First-principles data

orthorhombic cesium erbium zinc telluride (CsErZnTe3) (No. 63)
functional: revTPSS
formation energy: -1.11 eV per atom